Simulation summary

1. NiSi (Pnma), Ir on Si's site, rich limits set by the pure elements or spontaneous vacancies, ignoring other compounds: optB86b-vdW on r²SCAN geometries (remark: not checked against measurements) solution energy (Ni-rich, Ir from bulk Ir) 1.10 eV, solution energy (Si-rich, Ir from bulk Ir) 2.08 eV
2. amorphous ZrSiO4 with one added Rh atom, charge -1, Fermi level at mid-gap, mean over cells' lowest sites: r²SCAN (remark: not checked against measurements; a learned potential made the glass) solution energy (against bulk Rh) 3.50 eV, solution energy (against a free Rh atom) -1.90 eV